Simulation summary

monoclinic Sr2LaNbO6 in No. 12 was studied in r2SCAN, where its bandgap pressure coefficient αP equals 11.4 meV/GPa, its calculated change in band gap per unit volumetric strain equals -1.48 eV and its B equals 131 GPa. Within r2SCAN, hexagonal SrZn2Al3 in No. 191 is found to have a perceptual lightness L* of 85, an a* value of 2, a color parameter b* of -2 and a CIE 1976 a,b chroma of 3. Within r2SCAN, Mg2PtAl in P63/mmc is found to have a shear elastic modulus of 56.3 GPa, a Young's modulus of 142 GPa, a ν of 0.26, a D_calc of 6.35 g/cm³, a B of 94.2 GPa and an AU of 0.12. Within r2SCAN, Zr6CoZn2 in P-62m is found to have a bulk modulus B of 104 GPa. Within r2SCAN+rVV10 shifted to the HSE06 gap, monoclinic Cs2SrCeSe4 in No. 10 is found to have a calculated absorption onset relative to the band gap of 0.48 eV, a direct optical absorption onset E_onset at 10 μm⁻¹ of 2.54 eV, an α at 589 nm (direct transitions only) of 0.86 per μm and a photovoltaic efficiency limit of a 0.5 μm film from direct optical transitions of 15.2 %. Within r2SCAN, hexagonal Y3NiSn5 in No. 189 is found to have a volume-normalised absorption cross-section of a small spherical particle in water over 400–700 nm of 14 μm²/μm³ and a volume-normalised absorption cross-section of a small spherical particle in water over 700–1350 nm of 5.3 μm²/μm³. Within r2SCAN, Nb5Pt4Zn in P4/mmm is found to have an atomic volume of 16 Å³ per atom. Within r2SCAN, Li2NbO3 in Immm is found to have an average QTAIM charge of Li of 0.90 e and an average QTAIM charge of O of -1.40 e. Within r2SCAN, ZrTiTe in Pnma is found to have an average interband ε₂ between 800 and 2500 nm of 43. Within r2SCAN+U, Ag3Mn4ZrO12 in Im-3 is found to have a magnetic moment at the Ag site of -0.38 Bohr magnetons, a magnetic moment at the Mn site of 3.08 Bohr magnetons, a magnetic moment at the Zr site of 0.04 Bohr magnetons and a magnetic moment at the O site of -0.16 Bohr magnetons. monoclinic CaNiNpO6 in No. 15 was studied in r2SCAN+U, where its ΔEf equals -2.4 eV per atom. tetragonal VGa in No. 123 was studied in r2SCAN, where its perceptual lightness L* equals 76, its a* value equals 0.00, its color parameter b* equals -3 and its CIE 1976 a,b chroma equals 3. orthorhombic Ac2NpO6 in No. 58 was studied in r2SCAN+U, where its Ac 6d PDOS per atom integrated over occupied states equals 1.0, its actinium 6d band centre (filled states only, valence band top at zero) equals -2.15 eV, its Ac 5f PDOS per atom integrated over occupied states equals 0.4, its actinium 5f band centre (filled states only, valence band top at zero) equals -1.58 eV, its Np 6d PDOS per atom integrated over occupied states equals 1.6 and its neptunium 6d band centre (filled states only, valence band top at zero) equals -2.89 eV. orthorhombic Li3Pb2Cl7 in No. 36 was studied in r2SCAN+rVV10, where its ΔEf equals -1.7 eV per atom. tetragonal Hf2RuPdBi2 in No. 122 was studied in r2SCAN shifted to the HSE06 gap, where its calculated absorption onset relative to the band gap equals 0.06 eV, its direct optical absorption onset E_onset at 10 μm⁻¹ equals 1.58 eV, its α at 589 nm (direct transitions only) equals 24 per μm and its photovoltaic efficiency limit of a 0.5 μm film from direct optical transitions equals 16.3 %. Within r2SCAN, AgPO3 in P21/c is found to have a conduction-band effective mass of 0.52 m0.